According to DFT-r2SCAN, the Ni-Cl pair (Ni on Cu's site and Cl on Cu's site) in Cu [Fm-3m] (108-site supercell, 2.24 Å apart, on lattice sites 2.53 Å apart, sharing 4 host neighbours) (remark: this method missed its lab check on indium's pairs in Cu and Ag) has a binding energy of the complex (positive if association is favoured) of 0.026 eV.

According to PBEsol on rescaled r²SCAN geometries, the Ta-O pair (Ta on Ru's site and interstitial O) in Ru [P63/mmc] (96-site supercell) (remark: not checked against measurements) has an Eb of the most stable configuration found (Eb > 0 for attraction) of 0.572 eV.